DFT results

arsenic triselenide (space group C2/m), Sc_As defect, on the 4i site with 6 Se neighbours at a mean 2.68 Å; r²SCAN+rVV10 (remark: this charge state isn't settled); distance from the Sc atom to its nearest neighbour, Se (charge -2) 2.63 Å; displacement of the Sc atom from the lattice site (charge -2) 0.14 Å